compound & system & theory & remark & result \\
\hline
fluorine-terminated m-HfO$_{2}$(001) with a bridging F density of 7.6 nm⁻² & Si atom (bonded to N and 3 C) of intact adsorbed SiMe3(NMe2), coverage 0.95 × 10¹⁴ cm⁻² & HSE06 ΔSCF on r2SCAN+rVV10 geometries & its lab check passed, but had no case like this; one of several forms of this termination; the surface is metastable, as it has a lower form & Si 2p3/2 binding energy (referenced to the vacuum level of the adsorbate-free surface, calibrated to one measured line) 106.39 eV \\
Si0.5Ge0.5(100)-(2×1), with one Cl on each dimer atom & surface Si atom (bonded to Cl and Si, and to 2 O of the adsorbate; 1.6 Å below the adsorbate-free surface's top heavy atom) beside reacted RuO4 (split into O2Ru (on Ge and Si), O (on Ge and Si) and O (on Si)), coverage 0.82 per nm² & r2SCAN ΔSCF on r2SCAN+rVV10 geometries & its lab check passed, but had no case like this; one random arrangement of the alloy; other products may be lower & Si 2p3/2 binding energy (referenced to the vacuum level of the adsorbate-free surface, calibrated to one measured line) 107.25 eV; ΔE$_{B}$(Si 2p3/2) relative to the substrate line 1.94 eV; Si 2p3/2 CLS in the initial-state approximation, relative to the substrate peak 0.89 eV; Si 2p3/2 final-state shift vs. the substrate line 1.05 eV \\
a-SiO$_{2}$ with F coverage of 4.1 nm⁻² & surface Si atom (bonded to 4 O, and to N of the adsorbate; 3.0 Å below the adsorbate-free surface's top heavy atom) beside intact adsorbed (3-aminopropyl)triethoxysilane, coverage 0.69 × 10¹⁴ cm⁻² & HSE06 ΔSCF on r2SCAN+rVV10 geometries & its lab check passed, but had no case like this; one small patch, and a learned potential made the glass; the surface is metastable, as it has a lower form & Si 2p3/2 binding energy (referenced to the vacuum level of the adsorbate-free surface, calibrated to one measured line) 109.35 eV; ΔE$_{B}$(Si 2p3/2) relative to the substrate line -0.22 eV \\
bare cubic TaN(100), distorted & Si atom (in C3H9Si; bonded to 3 C, and to N of the surface) of reacted SiMe3(OMe) (split into C3H9Si (on N) and CH3O (on Ta)), coverage 0.65 per nm² & RPBE ΔSCF on r2SCAN+rVV10 geometries & its lab check passed, but had no case like this; the thin slab distorts; the surface is metastable, as it has a lower form; the slab is probably too thin, so it may be 0.4 eV off; other products may be lower & Si 2p3/2 binding energy (referenced to the Fermi level, calibrated to one measured line) 101.34 eV \\
bare Si(111) reconstructed 2×2 with adatoms and rest atoms & surface Si atom (bonded to 3 Si, and to Al of the adsorbate; 1.1 Å below the adsorbate-free surface's top heavy atom; one of 2 alike) beside reacted AlMe2Cl (split into CH3AlCl (on Si) and CH3 (on Si)), coverage 0.65 × 10¹⁴ cm⁻² & r2SCAN ΔSCF on r2SCAN+rVV10 geometries & its lab check passed, but had no case like this; the real surface's full reconstruction is left out; other products may be lower & Si 2p3/2 binding energy (referenced to the vacuum level of the adsorbate-free surface, calibrated to one measured line) 103.79 eV; ΔE$_{B}$(Si 2p3/2) relative to the substrate line -0.29 eV; Si 2p3/2 CLS in the initial-state approximation, relative to the substrate peak -0.30 eV; Si 2p3/2 final-state shift vs. the substrate line 0.01 eV \\
hydroxylated β-Ga$_{2}$O$_{3}$(010) surface with 5.8 terminal and 5.8 bridging OH groups per nm² & Si atom (in Cl5Si2; bonded to 3 Cl and Si) of the adsorbed product of the step O-H* + Si2Cl6 → O-Si(SiCl3)Cl2* + HCl (SiCl3 = trichlorosilyl), coverage 0.73 × 10¹⁴ cm⁻² & HSE06 ΔSCF on r2SCAN+rVV10 geometries & its lab check passed, but had no case like this; the product may have lower forms & Si 2p3/2 binding energy (referenced to the vacuum level of the adsorbate-free surface, calibrated to one measured line) 107.78 eV \\
clean β-Si$_{3}$N$_{4}$(10-10) surface & surface Si atom (bonded to 3 N, and to Cl of the adsorbate; 0.4 Å above the adsorbate-free surface's top heavy atom; Si-N 1.68 to 1.73 Å, Si-adsorbate Cl 2.20 Å) beside reacted ZrCl4 (split into Cl2Zr (on N and Si) and 2 × Cl (on Si)), coverage 0.76 × 10¹⁴ cm⁻² & PBEsol ΔSCF on r2SCAN+rVV10 geometries & its lab check passed, but had no case like this; other products may be lower & Si 2p3/2 binding energy (referenced to the vacuum level of the adsorbate-free surface, calibrated to one measured line) 108.41 eV; ΔE$_{B}$(Si 2p3/2) relative to the substrate line 1.14 eV \\
clean anatase TiO$_{2}$(101) & Si atom (bonded to 3 Cl and Si; one of 2 alike) of intact adsorbed Si2Cl6, coverage 0.86 × 10¹⁴ cm⁻² & HSE06 ΔSCF on r2SCAN+rVV10 geometries & its lab check passed, but had no case like this; at best metastable, as a reacted form is lower & Si 2p3/2 binding energy (referenced to the vacuum level of the adsorbate-free surface, calibrated to one measured line) 108.93 eV \\
monoclinic ZrO$_{2}$(-111) hydroxylated to 4.5 bridged OH groups/nm² & Si atom (bonded to H and 3 Cl, and to 2 O of the surface) of intact adsorbed SiHCl3, coverage 0.75 × 10¹⁴ cm⁻² & HSE06 ΔSCF on r2SCAN+rVV10 geometries & its lab check passed, but had no case like this; at best metastable, as a reacted form is lower; a bond of the surface opens & Si 2p3/2 binding energy (referenced to the vacuum level of the adsorbate-free surface, calibrated to one measured line) 106.95 eV \\
pristine α-Al$_{2}$O$_{3}$(0001) & Si atom (bonded to 2 F, and to O of the surface) of intact adsorbed SiF2, coverage 0.73 × 10¹⁴ cm⁻² & PBEsol ΔSCF on r2SCAN+rVV10 geometries & its lab check passed, but had no case like this; partly dissociated, with a bond stretched by over 18%; at best metastable, as a reacted form is lower & Si 2p3/2 binding energy (referenced to the vacuum level of the adsorbate-free surface, calibrated to one measured line) 107.37 eV \\
(NH$_{2}$ + H)/AlN(10-10) (one Al-NH$_{2}$ bond per top Al, one N-H bond per top N) & Si atom (in SiH3; bonded to 3 H, and to N of the surface) of the adsorbed product of the step N-H* + SiH3(NiPr2) → N-SiH3* + HNiPr2, coverage 1.08 × 10¹⁴ cm⁻² & HSE06 ΔSCF on r2SCAN+rVV10 geometries & its lab check passed, but had no case like this; the product may have lower forms & Si 2p3/2 binding energy (referenced to the vacuum level of the adsorbate-free surface, calibrated to one measured line) 105.13 eV \\
pristine In$_{0.5}$Ga$_{0.5}$As (110) facet & Si atom (in ClH2Si; bonded to 2 H and Cl, and to As of the surface) of reacted SiH2Cl2 (split into ClH2Si (on As) and Cl (on Ga)), coverage 0.69 × 10¹⁴ cm⁻² & r2SCAN ΔSCF on r2SCAN+rVV10 geometries & its lab check passed, but had no case like this; the alloy is an ordered stand-in; other products may be lower & Si 2p3/2 binding energy (referenced to the vacuum level of the adsorbate-free surface, calibrated to one measured line) 106.31 eV \\
bare TiN(100) & Si atom (in C3H9Si; bonded to 3 C, and to N of the surface) of the adsorbed product of the step SiMe3(NHSiMe3) → SiMe3* + NHSiMe3*, coverage 0.86 per nm² & PBEsol ΔSCF on r2SCAN+rVV10 geometries & its lab check passed, but had no case like this; the program warned about the relaxation's electronic state; the product may have lower forms; the hole is probably overscreened in this small cell & Si 2p3/2 binding energy (referenced to the Fermi level, calibrated to one measured line) 101.53 eV \\
bare Pnma-NiSi(010) (shortest cell edge along b) & surface Si atom (bonded to 4 Ni and Si, and to C of the adsorbate; 0.2 Å above the adsorbate-free surface's top heavy atom) beside intact adsorbed HCHO, coverage 0.89 × 10¹⁴ cm⁻² & PBEsol ΔSCF on r2SCAN+rVV10 geometries & its lab check passed, but had no case like this; the thin slab distorts; the surface is metastable, as it has a lower form & Si 2p3/2 binding energy (referenced to the Fermi level, calibrated to one measured line) 99.44 eV; ΔE$_{B}$(Si 2p3/2) relative to the substrate line -0.33 eV \\
amorphous Si$_{2}$N$_{2}$O surface bearing 1.7 NH$_{2}$, 3.4 OH and 3.4 NH nm⁻² & surface Si atom (bonded to 2 O and N, and to O of the adsorbate; 1.8 Å below the adsorbate-free surface's top heavy atom) beside the adsorbed product of the step NH2* + H2O2 → OOH* + NH3, coverage 0.85 × 10¹⁴ cm⁻² & PBEsol ΔSCF on r2SCAN+rVV10 geometries & its lab check passed, but had no case like this; one small patch, and a learned potential made the glass; the surface is metastable, as it has a lower form; the product may have lower forms & Si 2p3/2 binding energy (referenced to the vacuum level of the adsorbate-free surface, calibrated to one measured line) 107.02 eV; ΔE$_{B}$(Si 2p3/2) relative to the substrate line 0.56 eV \\
clean Pd(111) surface & Si atom (in SiH; bonded to H, and to 3 Pd of the surface; one of 2 alike) of reacted Si2H6 (split into 2 × SiH (on Pd) and 4 × H (on Pd)), coverage 0.95 × 10¹⁴ cm⁻² & r2SCAN ΔSCF on r2SCAN+rVV10 geometries & its lab check passed, but had no case like this; other products may be lower & Si 2p3/2 binding energy (referenced to the Fermi level, calibrated to one measured line) 99.55 eV \\
pristine GaN (10-10) facet & Si atom (in SiH3; bonded to 3 H, and to N of the surface) of reacted SiH4 (split into SiH3 (on N) and H (on Ga)), coverage 1.01 × 10¹⁴ cm⁻² & HSE06 ΔSCF on r2SCAN+rVV10 geometries & its lab check passed, but had no case like this; other products may be lower & Si 2p3/2 binding energy (referenced to the vacuum level of the adsorbate-free surface, calibrated to one measured line) 106.20 eV \\
bare, unpassivated (001) surface of the C54 polymorph of TiSi$_{2}$ & surface Si atom (bonded to 2 Si and 4 Ti, and to W of the adsorbate; 0.1 Å above the adsorbate-free surface's top heavy atom; one of 2 alike) beside reacted WCl6 (split into Cl3W (on Si and Ti) and 3 × Cl (on Ti)), coverage 0.64 × 10¹⁴ cm⁻² & r2SCAN ΔSCF on r2SCAN+rVV10 geometries & its lab check passed, but had no case like this; the thin slab distorts; the surface is metastable, as it has a lower form; other products may be lower & Si 2p3/2 binding energy (referenced to the Fermi level, calibrated to one measured line) 98.87 eV; ΔE$_{B}$(Si 2p3/2) relative to the substrate line -0.10 eV; Si 2p3/2 CLS in the initial-state approximation, relative to the substrate peak -0.13 eV; Si 2p3/2 final-state shift vs. the substrate line 0.03 eV \\
clean Ir(111) surface & Si atom (bonded to 4 Br, and to Ir of the surface) of intact adsorbed SiBr4, coverage 0.98 × 10¹⁴ cm⁻² & RPBE ΔSCF on r2SCAN+rVV10 geometries & its lab check passed, but had no case like this; at best metastable, as a reacted form is lower & Si 2p3/2 binding energy (referenced to the Fermi level, calibrated to one measured line) 101.05 eV \\
pristine (10-10)-oriented slab of wurtzite-phase ZnO & Si atom (in SiH3; bonded to 3 H, and to O of the surface) of reacted SiH4 (split into SiH3 (on O) and H (on Zn)), coverage 0.75 × 10¹⁴ cm⁻² & r2SCAN ΔSCF on r2SCAN+rVV10 geometries & its lab check passed, but had no case like this; other products may be lower & Si 2p3/2 binding energy (referenced to the vacuum level of the adsorbate-free surface, calibrated to one measured line) 106.70 eV \\
bare Cu2O(111) & Si atom (in C8H21N2Si; bonded to H and 2 N, and to O of the surface) of reacted SiH2(NHtBu)2 (split into C8H21N2Si (on Cu and O) and OH (with O from the slab, with no bond to the surface)), coverage 0.81 per nm² & r2SCAN ΔSCF on r2SCAN+rVV10 geometries & its lab check passed, but had no case like this; another termination may be more stable; the surface is metastable, as it has a lower form; includes a rearrangement of the slab; other products may be lower & Si 2p3/2 binding energy (referenced to the vacuum level of the adsorbate-free surface, calibrated to one measured line) 106.98 eV \\
adsorbate-free (111) surface of CoSi$_{2}$ with Si/Co/Si as its top three atomic layers & surface Si atom (bonded to 3 Co and Si, and to O of the adsorbate; 0.6 Å above the adsorbate-free surface's top heavy atom) beside intact adsorbed RuO4, coverage 0.91 × 10¹⁴ cm⁻² & RPBE ΔSCF on r2SCAN+rVV10 geometries & its lab check passed, but had no case like this; partly dissociated, with a bond stretched by over 18%; may be in another magnetic state; at best metastable, as a reacted form is lower; a bond of the surface opens & Si 2p3/2 binding energy (referenced to the Fermi level, calibrated to one measured line) 99.13 eV; ΔE$_{B}$(Si 2p3/2) relative to the substrate line -0.37 eV \\
unterminated 4H-SiC(11-20) surface & Si atom (in Cl3Si; bonded to 3 Cl, and to C of the surface) of reacted SiCl4 (split into Cl3Si (on C and Si) and Cl (on Si)), coverage 0.93 × 10¹⁴ cm⁻² & r2SCAN ΔSCF on r2SCAN+rVV10 geometries & its lab check passed, but had no case like this; other products may be lower; less sure, as electrons probably drifted into a level that the hole pulls down & Si 2p3/2 binding energy (referenced to the vacuum level of the adsorbate-free surface, calibrated to one measured line) 108.65 eV; ΔE$_{B}$(Si 2p3/2) relative to the substrate line 3.11 eV; Si 2p3/2 final-state shift vs. the substrate line 0.38 eV \\
bare W(110) & Si atom (bonded to H and 3 N) of intact adsorbed SiH(NMe2)3, coverage 0.88 per nm² & PBEsol ΔSCF on r2SCAN+rVV10 geometries & its lab check passed, but had no case like this; at best metastable, as a reacted form is lower & Si 2p3/2 binding energy (referenced to the Fermi level, calibrated to one measured line) 101.51 eV \\
clean Rh(111) surface & Si atom (in C3H9Si; bonded to 3 C, and to Rh of the surface) of the adsorbed product of the step SiMe3(NMe2) → SiMe3* + NMe2*, coverage 1.01 × 10¹⁴ cm⁻² & PBEsol ΔSCF on r2SCAN+rVV10 geometries & its lab check passed, but had no case like this; the product may have lower forms & Si 2p3/2 binding energy (referenced to the Fermi level, calibrated to one measured line) 99.10 eV \\
clean Cu(111) surface & Si atom (bonded to 3 H and N, and to 2 Cu of the surface) of intact adsorbed SiH3(NMe2), coverage 1.14 × 10¹⁴ cm⁻² & RPBE ΔSCF on r2SCAN+rVV10 geometries & its lab check passed, but had no case like this & Si 2p3/2 binding energy (referenced to the Fermi level, calibrated to one measured line) 100.59 eV \\